Calculated properties

## adsorbate-free (100) surface of Si0.5Ge0.5 with p(2×2)-ordered tilted dimers, C atom (bonded to 2 C and O) of intact adsorbed acetylacetone (enol), adsorption density 0.82 nm⁻²
r2SCAN+rVV10 results
remark: one random arrangement of the alloy
shortest bond length C-C: 1.34 Å
longest bond length C-C: 1.49 Å
bond length C-O: 1.38 Å
height above the adsorbate-free surface's top heavy atom: 2.0 Å

## p(2×1)-O/Mo(110) (0.5 ML, threefold hollow), C atom (in C11H19O2; bonded to 4 C; one of 2 alike) of reacted 2,2,6,6-tetramethyl-3,5-heptanedione (enol) (split into C11H19O2 (on Mo) and H (on O)), adsorption density 0.55 nm⁻²
r2SCAN+rVV10 results
remark: other products may be lower
shortest bond length C-C: 1.52 Å
longest bond length C-C: 1.54 Å
height above the adsorbate-free surface's top heavy atom: 2.8 Å

## clean MgO(100) surface, C atom (bonded to 2 C and F, and to Mg of the surface) of intact adsorbed hexafluorobutadiene, adsorption density 0.71 nm⁻²
r2SCAN+rVV10 results
remark: at best metastable, as a reacted form is lower
shortest bond length C-C: 1.43 Å
longest bond length C-C: 1.46 Å
bond length C-F: 1.52 Å
bond length C-Mg (to the surface): 2.45 Å
height above the adsorbate-free surface's top heavy atom: 2.3 Å

## bare (0001) β-Si3N4, C atom (bonded to 3 C) of intact adsorbed Pt(MeCp)Me3, adsorption density 0.67 nm⁻²
r2SCAN+rVV10 results
remark: the surface is metastable, as it has a lower form; partly dissociated, with a bond stretched by over 18%; at best metastable, as a reacted form is lower
shortest bond length C-C: 1.36 Å
longest bond length C-C: 1.49 Å
height above the adsorbate-free surface's top heavy atom: 3.6 Å